r2SCAN+rVV10 gives Re at the Mo position in 2H-MoTe2 (space group P63/mmc) (remark: the spin is unsure) a number of unpaired electrons in the +1 charge state of 0.0, a number of unpaired electrons in the 0 charge state of 1 and a μ_Re in the PAW sphere at defect charge state q = 0 of 0.56 μB.
rev-vdW-DF2//r2SCAN+rVV10 predicts that the reaction MoO2(acac)2 → C10H13MoO6* + H* (by C-H scission; MoO2(acac)2 = bis(acetylacetonato)dioxomolybdenum) at a full inhibitor layer of butanethiol (bound by BuSH → C4H9S* + ½ H2; 5.9 per nm²) on bare Mo(110) (1.54 nm² cell) (remark: not checked against measurements; from a constrained structure, not a true saddle; the inhibitors move aside, over an unknown barrier) has an ETS relative to the separated reactants of 4.48 eV, an Ea from the adsorbed state of 5.16 eV and a shift of the transition-state energy by the inhibitor, inhibited less uninhibited surface, each at its best site of 10.31 eV.